Calculations on Cd4Hg2SeSTe4 (C222) with Stillinger-Weber (force field) yield a volume per atom of 31.2 Å^3/atom. With PET-OMat-S (machine-learned potential), we obtain for Ni3GeSe4 (Amm2) a volume per atom of 20.4 Å^3/atom.